{"formula": "monoclinic Sr2MnMgO2Se2", "sg": "Cm", "xc": "HSE06", "cell volume per atom [Å³/atom]": 21.7}